* Mg2 Pb3 S1 Se3 Te1 [Imm2]: PBEsol absorption edge at α = 10 μm⁻¹ 1.585 eV, R at 589 nm 50.67 %, real refractive index (589 nm) 5.269, extinction coefficient κ (λ = 589 nm) 1.851, real refractive index (193 nm) 1.589, extinction coefficient κ (λ = 193 nm) 1.983
* Sn4Hg2SeS2Te3 [Pm]: mBJ absorption edge at α = 10 μm⁻¹ 1.356 eV, R at 589 nm 46.60 %, real refractive index (589 nm) 3.789, extinction coefficient κ (λ = 589 nm) 2.334, real refractive index (193 nm) 1.354, extinction coefficient κ (λ = 193 nm) 1.840
* Mg3 S1 Se2 Sn1 Te1 [Cm]: r2SCAN absorption edge at α = 10 μm⁻¹ 2.145 eV, R at 589 nm 37.03 %, real refractive index (589 nm) 4.079, extinction coefficient κ (λ = 589 nm) 0.337, real refractive index (193 nm) 1.869, extinction coefficient κ (λ = 193 nm) 1.850
* As2 Mg1 P2 [P2₁/c]: SCAN+rVV10 absorption edge at α = 10 μm⁻¹ 2.114 eV, R at 589 nm 34.12 %, real refractive index (589 nm) 3.748, extinction coefficient κ (λ = 589 nm) 0.462, real refractive index (193 nm) 1.860, extinction coefficient κ (λ = 193 nm) 2.656
* Ag2 Ba1 O2 [I4₁/amd]: PBEsol absorption edge at α = 10 μm⁻¹ 2.361 eV, R at 589 nm 25.63 %, real refractive index (589 nm) 3.036, extinction coefficient κ (λ = 589 nm) 0.201, real refractive index (193 nm) 1.603, extinction coefficient κ (λ = 193 nm) 1.279
* O3 W1 [R3̄c]: HSE06 absorption edge at α = 10 μm⁻¹ 2.828 eV, R at 589 nm 24.29 %, real refractive index (589 nm) 2.944, extinction coefficient κ (λ = 589 nm) 0.003, real refractive index (193 nm) 1.256, extinction coefficient κ (λ = 193 nm) 2.121 [lab value: O3 W1 (P21/c): refractive index = 2.5 (single crystal, 298 K, mean of principal indices, modified Chaulnes method)]
* As1 Ca4 Cd2 P1 Sb2 [Cm]: r2SCAN absorption edge at α = 10 μm⁻¹ 1.988 eV, R at 589 nm 35.70 %, real refractive index (589 nm) 3.901, extinction coefficient κ (λ = 589 nm) 0.498, real refractive index (193 nm) 1.151, extinction coefficient κ (λ = 193 nm) 1.839
* Ga3 In1 S6 [P1]: HSE06 absorption edge at α = 10 μm⁻¹ 4.151 eV, R at 589 nm 16.83 %, real refractive index (589 nm) 2.392, extinction coefficient κ (λ = 589 nm) 0.000, real refractive index (193 nm) 2.698, extinction coefficient κ (λ = 193 nm) 1.523
* Cd4 O8 Ti1 Zr1 [P222₁]: r2SCAN absorption edge at α = 10 μm⁻¹ 3.374 eV, R at 589 nm 15.24 %, real refractive index (589 nm) 2.281, extinction coefficient κ (λ = 589 nm) 0.000, real refractive index (193 nm) 2.006, extinction coefficient κ (λ = 193 nm) 0.962
* Mg3 S1 Se1 Sn1 Te2 [Cm]: HSE06 absorption edge at α = 10 μm⁻¹ 2.269 eV, R at 589 nm 34.69 %, real refractive index (589 nm) 3.860, extinction coefficient κ (λ = 589 nm) 0.149, real refractive index (193 nm) 1.880, extinction coefficient κ (λ = 193 nm) 2.017
* α-PbO2-type GeO₂: HLE16 absorption edge at α = 10 μm⁻¹ 4.978 eV, R at 589 nm 11.74 %, real refractive index (589 nm) 2.042, extinction coefficient κ (λ = 589 nm) 0.001, real refractive index (193 nm) 2.270, extinction coefficient κ (λ = 193 nm) 0.410 [lab value: GeO2 (crystalline, 4-coordinated Ge, P3121): refractive index = 1.708 (at 589 nm, mean over crystal directions if anisotropic)]
* Cl4 Cs2 I2 Te1 [I4/mmm]: HSE06 absorption edge at α = 10 μm⁻¹ 2.595 eV, R at 589 nm 17.65 %, real refractive index (589 nm) 2.449, extinction coefficient κ (λ = 589 nm) 0.000, real refractive index (193 nm) 0.950, extinction coefficient κ (λ = 193 nm) 0.826
* chalcopyrite CdGeAs₂: HSE06 absorption edge at α = 10 μm⁻¹ 1.834 eV, R at 589 nm 44.34 %, real refractive index (589 nm) 4.478, extinction coefficient κ (λ = 589 nm) 1.474, real refractive index (193 nm) 1.554, extinction coefficient κ (λ = 193 nm) 2.487 [lab value: refractive index = 3.4 (single crystal, 298 K, zero-frequency limit, electronic part only)]
* Hg2Zn8S2Te3Se5 [C2]: r2SCAN absorption edge at α = 10 μm⁻¹ 2.150 eV, R at 589 nm 27.07 %, real refractive index (589 nm) 3.110, extinction coefficient κ (λ = 589 nm) 0.410, real refractive index (193 nm) 2.012, extinction coefficient κ (λ = 193 nm) 2.046
* B2 C1 S1 [I4̄2d]: r2SCAN absorption edge at α = 10 μm⁻¹ 4.330 eV, R at 589 nm 22.97 %, real refractive index (589 nm) 2.841, extinction coefficient κ (λ = 589 nm) 0.001, real refractive index (193 nm) 4.334, extinction coefficient κ (λ = 193 nm) 1.623
* HgS [Pmn21]: LAK absorption edge at α = 10 μm⁻¹ 2.189 eV, R at 589 nm 29.90 %, real refractive index (589 nm) 3.368, extinction coefficient κ (λ = 589 nm) 0.372, real refractive index (193 nm) 1.825, extinction coefficient κ (λ = 193 nm) 1.492 [lab value: HgS (cinnabar, P3121): refractive index = 2.854 (at 589 nm)]